LDA gives Ca2PdNiZn (Imm2) a density of states within about 0.2 eV of the Fermi level of 0.458 states/eV per atom.

LDA predicts that NiAlSb (F-43m) has a density of states within about 0.2 eV of the Fermi level of 0.275 states/eV per atom and a mean Fermi velocity of 6.978 10⁵ m/s.

r²SCAN+SOC gives TaNb4 (I4/mmm) a density of states within about 0.2 eV of the Fermi level of 1.416 states/eV per atom.

vdW-DF3-opt2 predicts that Pd2CdZn6 (P-62m) has a density of states within about 0.2 eV of the Fermi level of 0.322 states/eV per atom.

r²SCAN+SOC gives MgLa2InN (P4/mmm) a density of states within about 0.2 eV of the Fermi level of 0.269 states/eV per atom.

LDA predicts that Ir2CoAl3 (P4/mmm) has a density of states within about 0.2 eV of the Fermi level of 0.291 states/eV per atom and a largest spin moment on one atom of 0.000 μB.

LDA (VWN) gives WNbMo3 (R3m) a density of states within about 0.2 eV of the Fermi level of 0.453 states/eV per atom.

AM05 gives PtLiAgSb (F-43m) (at the lattice parameters of PtPdAgSb) a density of states within about 0.2 eV of the Fermi level of 0.282 states/eV per atom and a mean Fermi velocity of 8.588 10⁵ m/s.

r²SCAN+rVV10 gives Ni2CuSn (I4/mmm) ((001) in-plane biaxial strain of +1%) a density of states within about 0.2 eV of the Fermi level of 0.562 states/eV per atom, a mean Fermi velocity of 5.304 10⁵ m/s, an energy relative to the unstrained cell of 0.815 meV/atom and a mean in-plane stress, positive in tension of 0.507 GPa.

rVV10 gives VPd7 (I4/mmm) a density of states within about 0.2 eV of the Fermi level of 1.051 states/eV per atom.

r2SCAN predicts that Si5C4Ge (I-4m2) has a density of states within about 0.2 eV of the Fermi level of 0.139 states/eV per atom.

rMS-RPBEl predicts that Hf2Zr2As (P-3m1) has a density of states within about 0.2 eV of the Fermi level of 0.825 states/eV per atom.

TM predicts that Zr3WIn2C2 (P3m1) has a density of states within about 0.2 eV of the Fermi level of 0.323 states/eV per atom.

PBEsol predicts that Sr2YScAg4Zn2 (C222) has a density of states within about 0.2 eV of the Fermi level of 0.903 states/eV per atom.

HSE06 gives InAg2Bi (Pm) (at 8 GPa) a density of states within about 0.2 eV of the Fermi level of 0.270 states/eV per atom and a mean Fermi velocity of 10.04 10⁵ m/s.

WC predicts that CaAgGa3 (I-4m2) (at the lattice parameters of CaMgGa3) has a density of states within about 0.2 eV of the Fermi level of 0.356 states/eV per atom.

AM05 predicts that GeSi6C (R3m) (uniaxially strained by +2.4% along [1-100], zero transverse strain) has a density of states within about 0.2 eV of the Fermi level of 0.048 states/eV per atom.

r2SCAN gives Pb2Si (I-4m2) a density of states within about 0.2 eV of the Fermi level of 0.220 states/eV per atom.

r2SCAN gives Ti3Pt4 (I4/mmm) a density of states within about 0.2 eV of the Fermi level of 0.679 states/eV per atom.

HSE06 predicts that SnIn2S2Te2 (R3m) has a density of states within about 0.2 eV of the Fermi level of 0.224 states/eV per atom.

PBEsol predicts that WRh (P4/nmm) has a density of states within about 0.2 eV of the Fermi level of 0.861 states/eV per atom, a shear modulus (Hill average) of 113.8 GPa, a Young's modulus (Hill average) of 304.1 GPa, an elastic constant C11 of 412.3 GPa, an elastic constant C12 of 293.4 GPa and an elastic constant C13 of 246.6 GPa.

HSE12 predicts that Zr2InN (P63/mmc) has a density of states within about 0.2 eV of the Fermi level of 0.308 states/eV per atom.

MS-PBEl predicts that half-Heusler ScPtSn has a density of states within about 0.2 eV of the Fermi level of 0.831 states/eV per atom and a mean Fermi velocity of 3.855 10⁵ m/s.

LDA predicts that SrMgGa3 (I-4m2) (at the lattice parameters of SrMgAl3) has a density of states within about 0.2 eV of the Fermi level of 0.270 states/eV per atom.

r2SCAN predicts that Pt7Ni2 (P-31m) (at 2.5 GPa) has a density of states within about 0.2 eV of the Fermi level of 0.873 states/eV per atom, a spin polarisation near the Fermi level of -27.96 % and a largest spin moment on one atom of 1.216 μB.

HSE06 gives BaIn2Sb (P4mm) a density of states within about 0.2 eV of the Fermi level of 0.255 states/eV per atom, a mean Fermi velocity of 6.086 10⁵ m/s, a shear modulus (Hill average) of 16.33 GPa, a Young's modulus (Hill average) of 41.45 GPa, an elastic constant C11 of 45.01 GPa and an elastic constant C12 of 28.79 GPa.

PBEsol predicts that CaHfN2 (R-3m) has a density of states within about 0.2 eV of the Fermi level of 0.508 states/eV per atom and a mean Fermi velocity of 3.158 10⁵ m/s.

PBEsol gives Sc2S (P63/mmc) (on the lattice of Sc2Se) a density of states within about 0.2 eV of the Fermi level of 1.687 states/eV per atom, a Drude plasma energy (mean over directions) of 2.841 eV, a Drude plasma energy (in the basal plane) of 2.547 eV, a Drude plasma energy (along c) of 3.354 eV, a resistivity times mean free path, ρλ (mean over directions) of 12.08 10⁻¹⁶ Ω m² and a resistivity times mean free path, ρλ (in the basal plane) of 13.96 10⁻¹⁶ Ω m².

PBEsol predicts that RaCd2Sb2 (P-3m1) has a density of states within about 0.2 eV of the Fermi level of 0.046 states/eV per atom, a shear modulus (Hill average) of 14.20 GPa, a Young's modulus (Hill average) of 38.15 GPa, an elastic constant C11 of 73.85 GPa, an elastic constant C12 of 26.14 GPa and an elastic constant C13 of 24.73 GPa.

r2SCAN predicts that Ni2PdS4 (Cmmm) (at 12 GPa) has a density of states within about 0.2 eV of the Fermi level of 0.500 states/eV per atom.

LDA gives MgRhSi (P-62m) a density of states within about 0.2 eV of the Fermi level of 0.348 states/eV per atom.

HSEsol predicts that LaHf3 (P-6m2) has a density of states within about 0.2 eV of the Fermi level of 0.791 states/eV per atom and a mean Fermi velocity of 3.295 10⁵ m/s.